Computed values

Sr₄Ti₃O₁₀ (I4/mmm, #139), Sc interstitial defect (Scᵢ); DFT-r2SCAN (remark: may include the filling of a band); binding energy of one added Sc atom -1.67 eV